Compound	System	Theory	Remark	Result
gas-phase oxidative addition NbHCp2 + CH3OH → NbH2(CH3O)Cp2	-	ωB97X-D3(BJ)	the path may end in a higher isomer of the product	O···H separation in the product after cleavage of this bond 3.42 Å; O–H Mayer bond order in the product (broken bond) 0.00; distance between the newly bonded Nb and O atoms in the product 2.03 Å; MBO of the newly formed Nb–O bond in the product 0.82; distance between the newly bonded Nb and H atoms in the product 1.70 Å; MBO of the newly formed Nb–H bond in the product 0.83
gas-phase abstraction channel Co(tmeda)Cl2 + O → Co(CH3N(CH2)CH2CH2N(CH3)CH3)Cl2 + OH	tmeda: tetramethylethylenediamine	ωB97X-D3(BJ)	-	newly formed O–H bond distance in product 2 0.98 Å; second-product Mayer bond order for the newly created O–H bond 0.99; Hirshfeld charge at the O center of the second product -0.17 e